cubic CdTe in F-43m, no. 216, positive Frank partial dislocation, Burgers vector 1/3⟨111⟩, line along ⟨110⟩, fault plane (111), lowest core structure found, dipole array with cores 24 Å apart by r2SCAN (remark: not checked against measurements) => shortest Cd-Te bond (at the Cd core) 2.79 Å, longest Cd-Te bond (at the Cd core) 2.97 Å, Cd-Cd bond length (at the Cd core) 2.66 Å